Simulation summary

Within evGW@r²SCAN, antifluorite K<sub>2</sub>ReCl<sub>6</sub> [Fm-3m] (remark: not the ground state) is found to have a theoretical energy band gap of 4.77 eV.

MgTe [P-3m1] was studied in rev-vdW-DF2, where its elastic tensor component C<sub>13</sub> equals 10.70 GPa, its elastic tensor component C<sub>33</sub> equals 20.85 GPa, its elastic tensor component C<sub>44</sub> equals 6.34 GPa and its isotropic Poisson ratio (VRH) equals 0.318.